DFT results

Calculations on the (11-20) surface of GaAl4P5 (space group R3m) (7.8 Å film) with DFT-PBE yield a surface energy of 0.85 J/m².
With DFT-PBEsol, we obtain for the (010) facet of monoclinic ordered Mg0.25Zn0.75O (space group Cm) (4.9 Å slab) a surface energy of 1.18 J/m².